Relaxed structures from a DFT study of TiCpCl adsorbed on Si/Ti-terminated C54-TiSi2(131) (axes a < b < c)

They can include metastable forms and reference structures, such as a clean host or a free molecule. Learned potentials proposed many of the starting structures, and made any amorphous part.

A slab (C5ClH5Si48Ti25), relaxed in rev-vdW-DF2 with the first 36 atoms held:
84
Lattice="11.2998 0 0 -0.3276 9.7828 0 0 0 25" pbc="T T F"
Ti 2.534 0.134 6.02
Si -0.004 1.211 6
Si 8.731 2.317 6.04
Ti 6.192 3.394 6.02
Si 3.653 4.472 6
Si 1.088 5.578 6.04
Ti 9.849 6.655 6.02
Si 7.311 7.733 6
Si 4.746 8.839 6.04
Si 6.667 0.95 6.575
Si 4.103 2.057 6.615
Ti 1.564 3.134 6.596
Si 10.325 4.211 6.575
Si 7.76 5.317 6.615
Ti 5.221 6.395 6.596
Si 2.682 7.472 6.575
Si 0.117 8.578 6.615
Ti 8.879 9.656 6.596
Si 4.083 0.167 8.302
Si 1.518 1.274 8.342
Ti 10.279 2.351 8.322
Si 7.74 3.428 8.302
Si 5.175 4.535 8.342
Ti 2.636 5.612 8.322
Si 0.098 6.689 8.302
Si 8.832 7.796 8.342
Ti 6.294 8.873 8.322
Si 8.189 1.013 8.918
Ti 5.651 2.09 8.898
Si 3.112 3.168 8.878
Si 0.547 4.274 8.918
Ti 9.308 5.351 8.898
Si 6.769 6.428 8.878
Si 4.204 7.535 8.918
Ti 1.666 8.612 8.898
Si 10.427 9.69 8.878
Si 0.512 2.397 10.619
Si 4.177 5.64 10.626
Si 7.831 8.901 10.613
Si 5.614 0.239 10.65
Ti 3.047 1.338 10.702
Si 9.25 3.517 10.678
Ti 6.711 4.588 10.66
Si 1.611 6.791 10.693
Ti 10.359 7.853 10.68
Ti 9.728 1.037 11.18
Si 7.223 2.135 11.185
Ti 2.09 4.31 11.234
Si 10.886 5.413 11.176
Ti 5.745 7.556 11.207
Si 3.247 8.676 11.197
Si 4.631 3.25 11.301
Si 8.261 6.521 11.276
Si 0.632 9.774 11.272
Ti 7.137 0.254 12.872
Si 4.701 1.278 12.938
Ti 10.771 3.54 12.878
Si 8.337 4.531 12.857
Ti 3.14 6.811 12.899
Si 1.997 2.503 13.026
Si 5.616 5.716 12.97
Si 0.69 7.835 12.979
Si 9.279 8.997 12.97
Si 11.226 1.066 13.408
Ti 9.844 6.525 13.442
Ti 2.554 0.066 13.476
Si 8.765 2.061 13.502
Ti 6.208 3.242 13.548
Si 1.024 5.416 13.488
Si 7.269 7.549 13.485
Si 4.78 8.621 13.52
Si 3.554 4.37 13.615
Ti 3.821 2.261 15.155
H 1.563 9.485 15.466
C 2.437 0.567 15.916
H 0.86 2.171 15.932
Cl 5.941 3.242 15.893
C 1.812 1.801 16.307
H 4.023 9.4 16.607
C 3.647 0.445 16.675
C 2.66 2.448 17.228
C 3.791 1.608 17.458
H 2.493 3.428 17.669
H 4.633 1.838 18.104

A slab (C5ClH5Si48Ti25), relaxed in rev-vdW-DF2 with the first 36 atoms held:
84
Lattice="11.2998 0 0 -0.3276 9.7828 0 0 0 25" pbc="T T F"
Ti 2.534 0.134 6.02
Si -0.004 1.211 6
Si 8.731 2.317 6.04
Ti 6.192 3.394 6.02
Si 3.653 4.472 6
Si 1.088 5.578 6.04
Ti 9.849 6.655 6.02
Si 7.311 7.733 6
Si 4.746 8.839 6.04
Si 6.667 0.95 6.575
Si 4.103 2.057 6.615
Ti 1.564 3.134 6.596
Si 10.325 4.211 6.575
Si 7.76 5.317 6.615
Ti 5.221 6.395 6.596
Si 2.682 7.472 6.575
Si 0.117 8.578 6.615
Ti 8.879 9.656 6.596
Si 4.083 0.167 8.302
Si 1.518 1.274 8.342
Ti 10.279 2.351 8.322
Si 7.74 3.428 8.302
Si 5.175 4.535 8.342
Ti 2.636 5.612 8.322
Si 0.098 6.689 8.302
Si 8.832 7.796 8.342
Ti 6.294 8.873 8.322
Si 8.189 1.013 8.918
Ti 5.651 2.09 8.898
Si 3.112 3.168 8.878
Si 0.547 4.274 8.918
Ti 9.308 5.351 8.898
Si 6.769 6.428 8.878
Si 4.204 7.535 8.918
Ti 1.666 8.612 8.898
Si 10.427 9.69 8.878
Si 0.527 2.374 10.613
Si 4.167 5.657 10.621
Si 7.833 8.903 10.622
Si 5.598 0.267 10.688
Ti 3.049 1.331 10.677
Si 9.277 3.506 10.654
Ti 6.703 4.591 10.681
Si 1.611 6.788 10.693
Ti 10.366 7.855 10.685
Ti 9.738 1.035 11.198
Si 7.236 2.162 11.206
Ti 2.083 4.304 11.179
Si 10.889 5.401 11.17
Ti 5.747 7.566 11.224
Si 3.244 8.673 11.174
Si 4.609 3.261 11.268
Si 8.282 6.501 11.286
Si 0.632 9.773 11.287
Ti 7.138 0.296 12.889
Si 4.686 1.312 12.912
Ti 10.81 3.529 12.868
Ti 3.155 6.818 12.888
Si 1.995 2.475 12.96
Si 8.363 4.525 12.963
Si 5.66 5.743 12.984
Si 0.701 7.805 12.972
Si 9.283 8.992 12.982
Ti 2.557 0.009 13.45
Si 3.542 4.351 13.44
Ti 9.857 6.494 13.444
Si 11.261 1.042 13.488
Si 8.8 2.076 13.527
Si 1.114 5.376 13.503
Si 4.72 8.68 13.493
Ti 6.201 3.331 13.552
Si 7.235 7.622 13.561
Ti 7.567 5.65 15.181
H 10.458 7.044 15.373
Cl 6.212 3.728 15.889
C 9.539 6.626 15.859
H 8.307 8.485 16.155
H 10.156 4.52 16.346
C 8.491 7.444 16.407
C 9.483 5.355 16.526
C 7.766 6.657 17.329
C 8.384 5.376 17.408
H 6.878 6.969 17.875
H 8.043 4.544 18.019
